Simulation summary

transition-state theory on r2SCAN+rVV10 (no better than guessing on published processes) gives the initial uptake of bis(ethylcyclopentadienyl)ruthenium with no inhibitor on disordered RuO2 layer on Ru(0001), with 3.8 OH per nm² (a model of ruthenium's native oxide) versus methylated amorphous SiO2 (a model of SiOCH), with 2.8 Si-CH3 and 1.4 OH per nm² (precursor at 10 Pa) (remark: this method missed its lab check on sticking probabilities; first steps on ideal surfaces, not a film's selectivity; one patch of a glass that a learned potential made; the slab may have a lower form; this approach missed its lab check on selectivity; uptake on SiOCH may be too high; uptake on oxidised Ru is rough) a lg of the uptake rate on surface-oxidised Ru relative to that on SiOCH, at 250 °C of 17.6.